Calculated properties

Al2As5Ga4P [Cm, #8]
functional: DFT-PBEsol
mean electron mass: 0.08 electron masses

BiC2V [P63mc, #186]
functional: DFT-PBE
remark: doubtful: the gap is so narrow that the bands may be inverted
mean electron mass: 0.85 electron masses

AlBiO4 [P3221, #154], in the unit cell of AlSbO4
functional: PBE+D3(BJ)
mean electron mass: 0.66 electron masses

CdO2Sn [P21/m, #11]
functional: PW91
mean electron mass: 0.43 electron masses

MoSeTe [P-6m2, #187]
functional: DFT-PBE
remark: doubtful
mean electron mass: 0.47 electron masses

O14P4TiV [P1, #1], biaxially strained by -1% in the (001) plane
functional: DFT-PBE
remark: doubtful: the gap is so narrow that the bands may be inverted
mean electron mass: 5.17 electron masses

CaC2-type BaO2, [100] axis strained uniaxially by +2%
functional: WC
mean electron mass: 0.55 electron masses

GaTe, atomically thin sheet
functional: DFT-PBE
mean electron mass: 0.29 electron masses